First-principles data

LAK on r2SCAN geometries gives SiGe (F-43m) with Sb replacing 0.926% of the Si atoms (2.2×10²⁰ cm⁻³) (ordered alloy, neutral dopants in a periodic supercell, undoped r2SCAN lattice parameters, without SOC) (remark: the same calculation in HSE06 missed its lab check) a calculated band gap change of the undoped host at the same electron concentration in a jellium background of -0.001 eV, an optical effective mass of the undoped host with the same number of electrons added in a jellium background of 0.319 m0 and a Drude plasma frequency of the pristine host with the same electron concentration and a uniform compensating background of 0.968 eV.